Simulation summary

We ran PBE0-D3(BJ)/SMD//B3LYP-D4 on the aqueous cleavage of the Ga-As bond of Ga(OH)2(H2O)-AsH2 (a cluster model of GaAs) by H3PO4 (4 further explicit waters, etchant at 1 mol/L, a path on which the metal first binds the new group) (remark: this method missed its lab check; the metal has fewer neighbors than in many solids, so may react far more easily than its film; the metal may hold too few waters; ωB97M-V's barriers on metals are below measured ones) and found that its Gibbs free energy barrier at 25 °C (largest rise from the reactants or any preceding minimum) is 70.7 kJ/mol and its log10 of the reaction rate per bond in 1/s from the Eyring equation at 25 °C with 1 M etchant is 0.4.

When Cr3Si-type PtNb3 (structure optimized with r2SCAN) is calculated with r²SCAN (remark: the lattice has imaginary phonons at 295 K in one or more functionals), the Sharvin conductance per unit area through the (001) plane is 0.518 ×10¹⁵ S/m², the Sharvin conductance per unit area through the (110) plane is 0.548 ×10¹⁵ S/m² and the Sharvin conductance per unit area through the (111) plane is 0.559 ×10¹⁵ S/m².

When gaseous SiH2(SMe)⁻ (singlet, anion of: dihydrido(methanethiolato)silicon) is calculated with ωB97X-D3(BJ), the ZPVE is 1.458 eV, the harmonic frequency of the softest vibrational mode is 153 cm-1 and the harmonic wavenumber of the highest-frequency mode is 3122 cm-1.

When the gas-phase dissociation PH(SiH3) → P(SiH3) + H is calculated with ωB97M-V//ωB97X-D3(BJ) (remark: not checked against measurements), the dissociation energy at 0 K is 3.27 eV.

When one CO2 molecule in non-crystalline silicon oxycarbide containing 9 atom % C but no H (simulation cell Si42C10O64) is calculated with r2SCAN+rVV10 (remark: not checked against measurements; the glass is a bond-switching model; for the intact gas, which may also react with the glass), the solution energy E_sol at the lowest-energy site (gas-phase reference, negative = bound, median over 5 simulation cells) is -0.52 eV and the median solution energy over 5 cells with zero-point correction (most favourable site in each, relative to the free gas, negative if bound) is -0.50 eV.

We ran r2SCAN+rVV10 on rev-vdW-DF2 geometries on an ordered monolayer of the sulfonic acid C18H38O3S (R-SO3H → RSO3* + ½ H2, R = octadecyl) on clean ruthenium (0001) surface (remark: this kind of calculation missed its lab check) and found that its coverage Γ of lowest E per molecule (tested at 3.17, 3.97 and 4.54) is 4.54 molecules/nm².

When an O vacancy holding one H (charge 0; as H on metal; the missing O was bonded to 1 In and 2 Ga; nearest metals Ga at 1.9 Å, In at 2.6 Å, Ga at 2.7 Å, In at 3.0 Å and In at 3.6 Å) in a-In–Ga–Zn–O with cation ratio In:Ga:Zn = 1:2:1 is calculated with LAK on r2SCAN geometries (remark: not checked against measurements; a learned potential made the glass; this form is never the stable one in HSE06), the root-mean-square width of the entire electron spin resonance spectrum arising from indium, gallium and hydrogen hyperfine interactions is 797.0 mT, the rms EPR linewidth ΔB_rms (whole pattern, In, Ga and H hyperfine structure, top-contributing nucleus left out) is 10.6 mT and the participation ratio P of the spin distribution (~170-atom cell, whole cell = 1) is 0.025.

When the decomposition of the PF adsorbate to F and P adatoms on molybdenum (110) is calculated with harmonic transition-state theory on RPBE//rev-vdW-DF2, the log10 k_fwd (s⁻¹) at 200 °C is 6.5, the log10 k_fwd (s⁻¹) at 300 °C is 7.6, the log10 k_fwd (s⁻¹) at 400 °C is 8.3 and the common logarithm of the rate constant of the back reaction in s⁻¹ per site, at 300 °C and unit coverages is 0.1.

We ran RPBE//r2SCAN+rVV10 on the reaction RuO4 → RuO3* + O* on disordered RuO2 layer on Ru(0001), with 3.8 OH per nm² (a model of ruthenium's native oxide) (1.57 nm² cell) (remark: not checked against measurements; its electronic state is in doubt; one patch of a glass that a learned potential made) and found that its ΔE_rxn (separated reactants → adsorbed products) is 0.40 eV.

We ran RPA@PBEsol//r2SCAN+rVV10 on AlMe3 adsorbed on bare β-Si3N4(0001) (undissociated, 0.67 molecules/nm²) (remark: not checked against measurements; counts from the monomer, though the vapour can be largely dimers; the surface is metastable, as it has a lower form; at best metastable, as a reacted form is lower in r2SCAN+rVV10) and found that its adsorption energy E_ads (negative = exothermic) is -2.50 eV.

When an In atom (bonded to 5 O at 2.06 to 2.24 Å; 2.6 Å from the defect's centre; 4.1 Å into the amorphous InGaZnO4 from the interface) at an O vacancy (charge +2; 6.5 Å into the amorphous InGaZnO4 from the interface) in a stack of amorphous HfO2 on amorphous InGaZnO4 is calculated with HSE06 ΔSCF (remark: atoms' shifts narrowly missed their lab check; one small model of the interface), the XPS binding-energy shift of In 3d from the same atom's defect-free value is 0.80 eV.

When interstitial Ag in diamond-cubic Ge (Fd-3m) (in the lowest form on its migration path) is calculated with GGA-PBEsol (remark: the same calculation in r2SCAN missed its lab check), the elastic dipole P at charge +1, Fermi level at the valence band maximum, with P_ij = P δ_ij (positive for expansion of the host) is 7.8 eV.